According to transition-state theory on rev-vdW-DF2//r2SCAN+rVV10 (no better than guessing on published processes), the initial uptake of triethylaluminium after the inhibitor (dimethylamino)trimethylsilane (100 Pa; a full layer wherever it stays) on bare Cu(111) versus methylated amorphous SiO2 (a model of SiOCH), with 2.8 Si-CH3 and 1.4 OH per nm² (precursor at 10 Pa) (remark: this method missed its lab check on sticking probabilities; first steps on ideal surfaces, not a film's selectivity; one patch of a glass that a learned potential made; the limits are for a further step that takes 1 s or no time; the slab may have a lower form; this approach missed its lab check on selectivity; uptake on Cu(111) may be too high) has a lower limit of log10 r_uptake(Cu(111)) − log10 r_uptake(SiOCH) at 150 °C of 10.7, a lower limit of log10 r_uptake(Cu(111)) − log10 r_uptake(SiOCH) at 250 °C of 8.9, a lower limit of log10 r_uptake(Cu(111)) − log10 r_uptake(SiOCH) at 350 °C of 7.7, an upper bound for the uptake rate on Cu(111) relative to that on SiOCH, as log10, at 150 °C of 13.6, an upper bound for the uptake rate on Cu(111) relative to that on SiOCH, as log10, at 250 °C of 12.3 and an upper bound for the uptake rate on Cu(111) relative to that on SiOCH, as log10, at 350 °C of 11.3.